a-InGaZnO4, O atom (neighbours Ga at 1.94 Å (which has 5 O), In at 2.28 Å (6 O), In at 2.33 Å (5 O), Zn at 2.34 Å (5 O), In at 2.43 Å (6 O)), pristine, quenched model 6, 1 eV broadening, energies calibrated against the measured ZnO peak
functional: r2SCAN with half a core hole
remark: not checked against measurements; a learned potential made the glass
O K-edge XANES peak height (absolute cross section, peak 1 of 3): 0.96 Mb
oxygen K-edge photoabsorption cross section at peak 2 of 3: 1.01 Mb
absolute height of the 3rd of 3 oxygen K-edge absorption peaks: 1.21 Mb